Calculated properties

According to r2SCAN, Sr3MoO6 (P1) has a net spin moment of 0.0 μ_B/atom.

According to PBE0, Cs2AcF5 (Cmcm) has a net spin moment of 0.0 μ_B/atom.

At the r2SCAN level, Mn39Fe15GeB (P1) shows a net spin moment of 0.0 μ_B/atom.

According to r2SCAN, NiTiTe2 (P3m1) has a net spin moment of 0.0 μ_B/atom.

At the r2SCAN level, LSO (lutetium oxyorthosilicate) shows a net spin moment of 0.0 μ_B/atom.

According to r2SCAN, LiBa2BiSe (P63/mmc) has a net spin moment of 0.0 μ_B/atom.

According to HSE06, AuInS2 (R-3m) has a net spin moment of 0.0 μ_B/atom.

According to r2SCAN, bixbyite-type bismuth(III) oxide has a net spin moment of 0.0 μ_B/atom.

According to r2SCAN+rVV10, copper indium telluride (P212121) has a net spin moment of 0.0 μ_B/atom.

At the r2SCAN+rVV10 level, TlGeVO5 (P31) shows a net spin moment of 0.0 μ_B/atom.

According to HSE06, Bi16Ge2Si10O47(O2) (P1) has a net spin moment of 0.0 μ_B/atom.

At the r2SCAN level, BiBeO(PO4) (P21/c) shows a net spin moment of 0.0 μ_B/atom.